Within HSE06-D3//r²SCAN+rVV10, HBr adsorbed on GaN(10-10), with one OH on each top Ga and one H on each top N (coverage 1.01 per nm², reacted: split into Br (unbound) and H (on O), 1 Br-H bond opened) (remark: not checked against measurements; other products may be lower) is found to have a reactive adsorption energy relative to the gas-phase molecule (negative = exothermic) of -1.17 eV.